Calculated properties

We ran PBEsol on NaSrSb in F-43m (on the lattice of NaSrAs) and found that its computed band gap is 1.57 eV. We ran DD-RSH-CAM on CuYGeS4 in I-4, #82 and found that its computed band gap is 2.30 eV. When CdEr3N in Pm-3m is calculated with HISS, the computed band gap is 0.00 eV. When rhombohedral BiFeO3 is calculated with TM, the computed band gap is 1.14 eV. When Ta2NbIr in P4/mmm, #123 is calculated with r²SCAN-L, the computed band gap is 0.00 eV. When GeZr2C3 in P3m1, #156 is calculated with HSE06, the computed band gap is 1.26 eV. We ran B1WC on Mg2Zn2Se3Te in Pm, #6 and found that its computed band gap is 2.35 eV. When Ba2AgAs in R-3m (on the lattice of Ba2AgP) is calculated with r2SCAN, the computed band gap is 0.77 eV. We ran SCAN on Al4PAs2Sb in R3m, #160 (uniaxial [0001] strain of +3%) and found that its computed band gap is 0.52 eV. When Li2MgGeS4 in I-4, #82 is calculated with WC, the computed band gap is 2.80 eV. When Er2BiN2 in I4/mmm, #139 (fixed Er2BiO2 cell) is calculated with HSE06, the computed band gap is 0.00 eV. We ran HSE06 on Ba3Sb2O8 in R-3m, #166 ((0001) plane strained biaxially by +2.4%) and found that its computed band gap is 4.63 eV. We ran LDA on Sc2CuIn in P4/mmm, #123 (fixed Sc2AuIn cell) and found that its computed band gap is 0.00 eV. We ran HSE06 on CaS2 in Immm and found that its computed band gap is 1.28 eV. We ran WC on zinc-blende BeSe in F-43m (+3% shear strain between [001] and [110]) and found that its computed band gap is 2.39 eV. In the lab, unstrained BeSe (adamantine, F-43m) shows a band gap of 4.3 eV (300 K). We ran HSE06+D3(BJ) on IrTeBr in P3m1, #156 and found that its computed band gap is 1.66 eV. When Rh3IrAl4 in P4/mmm is calculated with LAK, the computed band gap is 0.00 eV. We ran HSE06 on W2MoGeC4 in P3m1 (-1% biaxial strain in the (11-20) plane) and found that its computed band gap is 0.00 eV. When Zr3Pb in P6_3/mmc, #194 is calculated with PBEsol, the computed band gap is 0.00 eV. Experiment gives Zr3Pb (A15, Pm-3n) a band gap of 0 eV (a metal, no gap). When Sc2Fe3Ir in R-3m, #166 is calculated with HSE06, the computed band gap is 0.00 eV. When CuAuMg6Zn4 in Imm2, #44 is calculated with LAK, the computed band gap is 0.00 eV. When Ti2TaSb in P4/mmm, #123 (fixed Ti2TaBi cell) is calculated with HSE06, the computed band gap is 0.00 eV. We ran evGW0@PBEsol on MgZn5Te6 in P3m1, #156 ((10-10) plane strained biaxially by -1.6%) and found that its computed band gap is 2.44 eV. When Ti4PtAg in P4/mmm, #123 is calculated with PBEsol, the computed band gap is 0.00 eV. We ran CAM-B3LYP on BaMgO2 in P3_121, #152 and found that its computed band gap is 7.81 eV. We ran HSE06 on KRbMg2Bi2 in P4mm, #99 and found that its computed band gap is 0.89 eV. We ran HSE06 on PuCl3 in P6_3/m, #176 ((0001) plane strained biaxially by +4.5%) (remark: doubtful) and found that its computed band gap is 0.00 eV. We ran revTPSS on MgZnIn in P-62m, #189 and found that its computed band gap is 0.00 eV. We ran N12 on MgRh2Ga in Fm-3m, #225 and found that its computed band gap is 0.00 eV. When Y2Pt6B in Fm-3m, #225 (fixed Y2Ni6B cell) is calculated with r2SCAN, the computed band gap is 0.00 eV. When Cd2HgS3 in P6_3mc, #186 is calculated with GW (G0W0 from r²SCAN), the computed band gap is 1.32 eV. We ran HSE06 on Sn2ZnN in P6_3/mmc, #194 (fixed Ti2ZnN cell) and found that its computed band gap is 0.00 eV.